At the r2SCAN meta-GGA level, a HfWSi(102) slab [Pnma, #62] shows a specific surface energy of 2.82 J m⁻².

According to r2SCAN+rVV10, a ZnTeO4(100) slab [P2/c, #13] has a specific surface energy of 1.15 J m⁻².

According to r2SCAN meta-GGA, a ScSbS3(001) slab [Pnma, #62] has a specific surface energy of 0.10 J m⁻².

At the r2SCAN+rVV10 level, the (210) surface of Ag2Ga2TeSe3 [C2] shows a specific surface energy of 0.48 J m⁻².

According to r2SCAN meta-GGA, the (10-2) surface of Na2MgSiO4 [Pc] has a specific surface energy of 1.02 J m⁻².

At the r2SCAN meta-GGA level, a SrBi2O6(2-1-11) slab [P-31m, #162] shows a specific surface energy of 0.82 J m⁻².

According to r2SCAN+rVV10, an InSb3Se6(10-3) slab [P2_1/m, #11] has a specific surface energy of 0.28 J m⁻².

At the r2SCAN+rVV10 level, an AsS2(010) slab [P2_1, #4] shows a specific surface energy of 0.21 J m⁻².

At the r2SCAN+rVV10 level, an Ag4SnSe4(112) slab [Cmcm, #63] shows a specific surface energy of 0.41 J m⁻².

According to r2SCAN+rVV10, a Ca6Bi3O(110) slab [Cc, #9] has a specific surface energy of 0.60 J m⁻².

According to r2SCAN meta-GGA, a BaAg2GeTe4(031) slab [I222, #23] has a specific surface energy of 0.32 J m⁻².

At the r2SCAN meta-GGA level, a Zn2Si2SbAs3(10-1) slab [C2, #5] shows a specific surface energy of 0.75 J m⁻².

At the r2SCAN meta-GGA level, the (110) surface of BaCuTeF [P4/nmm] shows a specific surface energy of 0.47 J m⁻².

At the r2SCAN meta-GGA level, a ZrNb3(011) slab [Immm, #71] shows a specific surface energy of 2.03 J m⁻².

According to r2SCAN meta-GGA, the (310) surface of Ti4TaC4 [I4/m] has a specific surface energy of 2.11 J m⁻².

According to r2SCAN meta-GGA, a ThAl2(331) slab [Fd-3m, #227] has a specific surface energy of 1.34 J m⁻².